1. PrCe3Rb4S8 (R-3m, no. 166): r2SCAN+rVV10 (remark: 4f levels left out) calculated band gap 0.80 eV
2. Y5SrS6 (C2/m, no. 12): r2SCAN meta-GGA calculated band gap 0.00 eV